First-principles data

Crystal & Case & Theory & Remark & Result \\
\hline
Mo-substituted SnO2 (P42/mnm, Sn-site dopant fraction x = 6.25%, N_Mo = 1.7×10²¹ cm⁻³) & without spin-orbit coupling, periodic arrangement of neutral dopant atoms, undoped bulk r2SCAN cell dimensions & LAK on r2SCAN geometries & not checked against measurements & calculated mean energy of the lowest majority-spin Mo d level in the gap (above the valence band edge) 1.23 eV; calculated bottom of the lowest majority-spin Mo d level in the gap (above the valence band edge) 1.16 eV; calculated top of the lowest majority-spin Mo d level in the gap (above the valence band edge) 1.29 eV; filling of the lowest majority-spin Mo d level in the gap 100 %; share on Mo of the lowest majority-spin Mo d level in the gap 77 % \\
amorphous InGaZnO4 of low density (5.53 g/cm³) & O atom (bonded to 1 In and 2 Ga; 2.70 Å from the defect) at interstitial H (charge -1; as a hydroxyl; nearest metals Ga at 2.4 Å, In at 2.6 Å, In at 2.8 Å, Ga at 2.8 Å and In at 2.8 Å) & HSE06 on r2SCAN geometries & such values missed their lab check; a learned potential made the glass; the structure isn't a minimum in HSE06; metals trap two of the electrons, and in HSE06 such forms are almost never as stable as charge +1; includes a lasting rearrangement of the glass & ¹⁷O quadrupole coupling constant (C_Q) 5.94 MHz \\